With MACE-MPA-0+D3(BJ) (machine-learned potential), we obtain for Cs2BaCd2O4 (C2/m) a formation energy of -1.59 eV/atom.
With DFT (PBEsol), we obtain for Cs2KNa3F6 (C2) a formation energy of -2.65 eV/atom.
Calculations on ScMoCr4 (F-43m) with OFR2 yield a formation energy of 0.08 eV/atom.
With r2SCAN meta-GGA, we obtain for AgCdInS3 (Cm) a formation energy of -0.66 eV/atom.
With MACE-MPA-0 (machine-learned potential), we obtain for CdSiO3 (Ibam) a formation energy of -2.20 eV/atom. As measured, CdSiO3 (monoclinic, P21/c) has a formation enthalpy of -1189 kJ/mol (298 K).
Calculations on YCuTe2 (P2/m) with DFT (PBEsol) yield a formation energy of -0.89 eV/atom.
Calculations on Fe5Ni (P4/mmm) with optB88-vdW (remark: not the ground state; doubtful: it includes the strain energy of another functional's geometry) yield a formation energy of 0.07 eV/atom.
Calculations on Ti2Te (P63/mmc) with r2SCAN meta-GGA yield a formation energy of -0.34 eV/atom.
With DFT (PBEsol), we obtain for MoGeAs (P3212) a formation energy of 0.00 eV/atom.
With DFT-LDA, we obtain for PbSn3Te2Se2 (Cmmm) a formation energy of -0.31 eV/atom.
With DFT-LDA, we obtain for V3WSi2 (Fmm2) (remark: doubtful: it includes the strain energy of another functional's geometry) a formation energy of -0.39 eV/atom.
With PET-OMat-S (machine-learned potential), we obtain for CuAuMnGeSe4 (I-4) a formation energy of -0.23 eV/atom.
Calculations on BaCuZnAs2 (I-4m2) with MS-B86bl yield a formation energy of -0.58 eV/atom.
Calculations on MgLa2 (Cmcm) with r2SCAN meta-GGA yield a formation energy of -0.08 eV/atom.
With WC, we obtain for BaNiBiO6 (P312) (remark: doubtful: it includes the strain energy of another functional's geometry) a formation energy of -1.17 eV/atom.
Calculations on MgPdTe (F-43m) with PET-OMat-S (machine-learned potential) yield a formation energy of -0.69 eV/atom.